DFT results

| Compound | Space group | Case | Functional | Remark | Result |
|---|---|---|---|---|---|
| Ni | Fm-3m, #225 | freestanding 1.2 nm thick membrane with (111) surface orientation, made, 6 atomic layers thick, [10-1] transport direction, T = 300 K | PBEsol | not checked against measurements | ballistic Landauer conductance per width 25.3 G₀/nm; Sharvin conductance per unit area 1.64 ×10¹⁵ S/m²; bulk-normalized ballistic conductance per area 0.859; ratio of electrical conductivity to that of the bulk for a common constant relaxation time 0.837; relative contribution of the majority spin channel to the total ballistic conductance 32 % |
| HfN | Fm-3m, #225 | freestanding 1.17 nm thick membrane with (111) surface orientation, made, conduction along [10-1] at 300 K, 9 layers of atoms, each face ending in hafnium | PBEsol on rescaled r2SCAN geometries | not checked against measurements; functionals differ widely on its moments; another spin state competes | ballistic Landauer conductance per width 14.2 G₀/nm; Sharvin conductance per unit area 0.942 ×10¹⁵ S/m²; bulk-normalized ballistic conductance per area 0.805; ratio of electrical conductivity to that of the bulk for a common constant relaxation time 0.272 |
| MoP | P-6m2, #187 | freestanding 3.02 nm thick membrane with (0001) surface orientation, made, 19 atomic layers, Mo-terminated on both sides, ordered N adlayer of 5.5 atoms/nm² on the top surface, T = 300 K, transport along [1-100] | PBEsol + non-self-consistent spin-orbit coupling on rescaled r2SCAN geometries | not checked against measurements | ballistic Landauer conductance per width 20.2 G₀/nm; Sharvin conductance per unit area 0.523 ×10¹⁵ S/m²; bulk-normalized ballistic conductance per area 0.844; ratio of electrical conductivity to that of the bulk for a common constant relaxation time 0.540; ballistic conductance normalised by that of the bare film for the same transport direction 0.841 |
| Ta2Si | I4/mcm | free-standing 0.72 nm thick (100) film, 7 atomic layers, both faces Si-terminated, 300 K, current along [010] | r2SCAN | not checked against measurements | ballistic Landauer conductance per width 4.45 G₀/nm; Sharvin conductance per unit area 0.479 ×10¹⁵ S/m²; bulk-normalized ballistic conductance per area 1.16; ratio of electrical conductivity to that of the bulk for a common constant relaxation time 1.09 |
| Ru2Al3 | I4/mmm | free-standing 1.43 nm thick (001) film, 10 atomic layers, both faces Al-terminated and cut 1.26 Å above the next Ru layer, 300 K, current along [110] | PBEsol on rescaled r2SCAN geometries | not checked against measurements | conductance per unit width in the ballistic limit (Fermi energy shifted by -0.2 eV) 10.4 G₀/nm; conductance per unit width in the ballistic limit (Fermi energy shifted by -0.1 eV) 9.56 G₀/nm; conductance per unit width in the ballistic limit (Fermi energy shifted by +0.1 eV) 8.43 G₀/nm; conductance per unit width in the ballistic limit (Fermi energy shifted by +0.2 eV) 7.87 G₀/nm |
| Pt | Fm-3m | free-standing 1.13 nm thick (111) film, 5 atomic layers, with 7.5 O atoms/nm² adsorbed in an ordered layer on the top face, 300 K, current along [1-21] | PBEsol | not checked against measurements | conductance per unit width in the ballistic limit (Fermi energy shifted by -0.2 eV) 19.9 G₀/nm; conductance per unit width in the ballistic limit (Fermi energy shifted by -0.1 eV) 19.5 G₀/nm; conductance per unit width in the ballistic limit (Fermi energy shifted by +0.1 eV) 16.3 G₀/nm; conductance per unit width in the ballistic limit (Fermi energy shifted by +0.2 eV) 15.0 G₀/nm |
| TaSi2 | P6222, #180 | freestanding 0.37 nm thick membrane with (10-10) surface orientation, made, atomic layers: 5, termination: Si on both faces, as-cut spacing to next Si layer: 0.66 Å, temperature: 300 K, transport direction: [1-210] | RPBE on rescaled r2SCAN geometries | not checked against measurements | ballistic Landauer conductance per width 2.59 G₀/nm; Sharvin conductance per unit area 0.540 ×10¹⁵ S/m²; bulk-normalized ballistic conductance per area 1.46; ratio of electrical conductivity to that of the bulk for a common constant relaxation time 1.65 |
| Co | P63/mmc, #194 | freestanding 0.79 nm thick membrane with (0001) surface orientation, made, 4 atomic layers thick, top surface covered by an ordered chlorine overlayer at 9.6 atoms nm⁻², T = 300 K, current ∥ [1-100] | r2SCAN on rescaled PBEsol geometries | not checked against measurements; a lower magnetic state may have been missed; the adsorbed atoms are so close that they probably repel and overlap | conductance per unit width in the ballistic limit (Fermi energy shifted by -0.2 eV) 10.2 G₀/nm; conductance per unit width in the ballistic limit (Fermi energy shifted by -0.1 eV) 10.5 G₀/nm; conductance per unit width in the ballistic limit (Fermi energy shifted by +0.1 eV) 10.1 G₀/nm; conductance per unit width in the ballistic limit (Fermi energy shifted by +0.2 eV) 11.4 G₀/nm |
| CoSi | P213, #198 | freestanding 0.62 nm thick membrane with (110) surface orientation, made, 12 atomic layers, Si-terminated on both faces and cut 0.58 Å above the next Co/Si layer, ordered Cl adlayer of 3.7 atoms/nm² on the top face, 300 K, current along [1-10] | PBEsol on rescaled r2SCAN geometries | not checked against measurements; functionals differ widely on its moments | ballistic Landauer conductance per width 3.28 G₀/nm; Sharvin conductance per unit area 0.410 ×10¹⁵ S/m²; bulk-normalized ballistic conductance per area 5.39; ratio of electrical conductivity to that of the bulk for a common constant relaxation time 5.96; relative contribution of the majority spin channel to the total ballistic conductance 60 %; ballistic conductance normalised by that of the bare film for the same transport direction 1.04 |
| ZrAl3 | I4/mmm, #139 | freestanding 1.08 nm thick membrane with (001) surface orientation, made, D0_23, 7-layer slab, both surfaces Al-terminated, cut 2.14 Å above the underlying Al/Zr layer, T = 300 K, transport along [010] | PBEsol on rescaled r2SCAN geometries | not checked against measurements | ballistic Landauer conductance per width 7.99 G₀/nm; Sharvin conductance per unit area 0.577 ×10¹⁵ S/m²; bulk-normalized ballistic conductance per area 1.31; ratio of electrical conductivity to that of the bulk for a common constant relaxation time 1.17 |
| Nb | Im-3m, #229 | freestanding 1.82 nm thick membrane with (111) surface orientation, made, 19 atomic layers thick, [1-21] transport direction, T = 300 K | RPBE on rescaled r2SCAN geometries | not checked against measurements; functionals differ widely on its moments | ballistic Landauer conductance per width 15.1 G₀/nm; Sharvin conductance per unit area 0.639 ×10¹⁵ S/m²; bulk-normalized ballistic conductance per area 0.346; ratio of electrical conductivity to that of the bulk for a common constant relaxation time 0.152 |
| AlPt | P213, #198 | freestanding 1.22 nm thick membrane with (100) surface orientation, made, 10 atomic planes, top and bottom Al/Pt-terminated and truncated 0.92 Å above the next Al/Pt plane, ordered O adatoms on the top face at a coverage of 4.2 nm⁻², 300 K, in-plane transport along the less conducting <100> axis | PBEsol on rescaled r2SCAN geometries | not checked against measurements | conductance per unit width in the ballistic limit (Fermi energy shifted by -0.2 eV) 4.56 G₀/nm; conductance per unit width in the ballistic limit (Fermi energy shifted by -0.1 eV) 4.16 G₀/nm; conductance per unit width in the ballistic limit (Fermi energy shifted by +0.1 eV) 2.97 G₀/nm; conductance per unit width in the ballistic limit (Fermi energy shifted by +0.2 eV) 3.16 G₀/nm |
| HfSi2 | Cmcm, #63 | freestanding 1.89 nm thick membrane with (110) surface orientation, made, atomic layers: 32, termination: Si on both faces, as-cut spacing to next Si layer: 0.38 Å, temperature: 300 K, transport direction: [001] | PBEsol + non-self-consistent spin-orbit coupling on rescaled r2SCAN geometries | not checked against measurements | conductance per unit width in the ballistic limit (Fermi energy shifted by -0.2 eV) 6.00 G₀/nm; conductance per unit width in the ballistic limit (Fermi energy shifted by -0.1 eV) 6.30 G₀/nm; conductance per unit width in the ballistic limit (Fermi energy shifted by +0.1 eV) 5.88 G₀/nm; conductance per unit width in the ballistic limit (Fermi energy shifted by +0.2 eV) 6.30 G₀/nm |
| Au | Fm-3m, #225 | freestanding 0.71 nm thick membrane with (111) surface orientation, made, 3 atomic layers thick, top surface covered by an ordered fluorine overlayer at 6.8 atoms nm⁻², T = 300 K, current ∥ [1-21] | r2SCAN | not checked against measurements | conductance per unit width in the ballistic limit (Fermi energy shifted by -0.2 eV) 6.53 G₀/nm; conductance per unit width in the ballistic limit (Fermi energy shifted by -0.1 eV) 6.63 G₀/nm; conductance per unit width in the ballistic limit (Fermi energy shifted by +0.1 eV) 6.72 G₀/nm; conductance per unit width in the ballistic limit (Fermi energy shifted by +0.2 eV) 6.75 G₀/nm |
| Mo | Im-3m, #229 | freestanding 1.18 nm thick membrane with (111) surface orientation, made, 13 atomic layers thick, top surface covered by an ordered nitrogen overlayer at 5.8 atoms nm⁻², T = 300 K, current ∥ [1-21] | PBEsol on rescaled r2SCAN geometries | not checked against measurements | ballistic Landauer conductance per width 7.15 G₀/nm; Sharvin conductance per unit area 0.472 ×10¹⁵ S/m²; bulk-normalized ballistic conductance per area 0.369; ratio of electrical conductivity to that of the bulk for a common constant relaxation time 0.119; ballistic conductance normalised by that of the bare film for the same transport direction 0.931 |
| IrAl3 | P63/mmc, #194 | freestanding 1.94 nm thick membrane with (10-10) surface orientation, made, conduction along [0001] at 300 K, 16 layers of atoms, each face ending in aluminum | PBEsol + non-self-consistent spin-orbit coupling on rescaled r2SCAN geometries | not checked against measurements; partly reconstructed from the ideal cut | conductance per unit width in the ballistic limit (Fermi energy shifted by -0.2 eV) 4.28 G₀/nm; conductance per unit width in the ballistic limit (Fermi energy shifted by -0.1 eV) 4.49 G₀/nm; conductance per unit width in the ballistic limit (Fermi energy shifted by +0.1 eV) 4.52 G₀/nm; conductance per unit width in the ballistic limit (Fermi energy shifted by +0.2 eV) 4.97 G₀/nm |